Al6 Ba2 O11 (Pnnm) by HSE06 => electronic part of the relative permittivity (εel) 2.94, optical index n 1.71, birefringence Δn 0.019, normal-incidence reflectance below the band gap 0.069, optical polarizability 22.3 Å³ per formula unit
Sr2Ca3P4 (P21/c) by HSE06+SOC => intrinsic conductivity per unit relaxation time (σ/τ) along the best-conducting principal axis at T = 900 K 0.0033 ×10¹⁸ per Ω m s, second-highest principal conductivity over scattering time at 900 K without doping 0.0022 ×10¹⁸ per Ω m s, smallest principal value of intrinsic σ/τ at 900 K 0.00090 ×10¹⁸ per Ω m s
Ca1 Ga2 (P6_3/mmc), n-type conduction by r²SCAN+SOC (remark: The undoped crystal's own electrons and holes change the coefficient by 10 μV/K or more up to 10²¹ per cm³ at 300 K, up to 10²¹ at 600 K and up to 10²¹ at 900 K, and the second set's often at heavier doping and lower temperature too. Those values hang on the overlap, and on giving electrons and holes the same relaxation time. r2SCAN can close a real gap. HSE06 gives these bands no gap) => peak τ-scaled power factor σS²/τ at 300 K 6.7 ×10¹⁰ W/(m K² s), peak τ-scaled power factor σS²/τ at 600 K 23 ×10¹⁰ W/(m K² s), peak τ-scaled power factor σS²/τ at 900 K 43 ×10¹⁰ W/(m K² s)
cubic perovskite RbHgF3, hole carriers by r²SCAN+SOC (remark: The undoped crystal's own electrons and holes change the coefficient by 10 μV/K or more up to 10¹⁸ per cm³ at 900 K, and the second set's often at heavier doping and lower temperature too. Those values hang on the gap, and on giving electrons and holes the same relaxation time. r2SCAN usually makes a gap too narrow. HSE06 gives these bands a gap of 2.21 eV) => peak τ-scaled power factor σS²/τ at 300 K 34 ×10¹⁰ W/(m K² s), peak τ-scaled power factor σS²/τ at 600 K 63 ×10¹⁰ W/(m K² s), peak τ-scaled power factor σS²/τ at 900 K 89 ×10¹⁰ W/(m K² s)
Ba2 Bi2 Zn1 (Ibam) by r²SCAN+rVV10 => rms displacement u_rms of Ba along [100] at T = 298 K 0.121 Å, u_rms(Ba) along b at 298 K 0.119 Å, rms vibrational amplitude of barium in the c direction at 298 K 0.121 Å, rms displacement u_rms of Zn along [100] at T = 298 K 0.121 Å, u_rms(Zn) along b at 298 K 0.124 Å, rms vibrational amplitude of zinc in the c direction at 298 K 0.120 Å
Co2 Te4 Zn1 (Fd-3m) by r2SCAN => per-axis rms displacement of Zn atoms from equilibrium at 0 K 0.047 Å, per-axis rms displacement of Co atoms from equilibrium at 0 K 0.039 Å, per-axis rms displacement of Te atoms from equilibrium at 0 K 0.035 Å
Mg8ZnN6 (P63/mcm) by r²SCAN+SOC => undoped electrical conductivity over relaxation time along the a axis at 900 K 0.00090 ×10¹⁸ per Ω m s, intrinsic electrical conductivity in the c direction divided by the relaxation time at 900 K 0.00084 ×10¹⁸ per Ω m s
Li2 O7 W2 (P-1), at T = 600 K by r2SCAN => lattice thermal conductivity (kL) 2.3 W/m-K, isotopically pure lattice thermal conductivity 2.3 W/m-K, polycrystalline lattice thermal conductivity (100 nm grain size) 1.9 W/m-K, phononic thermal diffusivity 0.75 mm²/s, ρc_v 3.03 MJ/(m³ K), heat-capacity-weighted anharmonic linewidth-to-frequency ratio in percent 6.3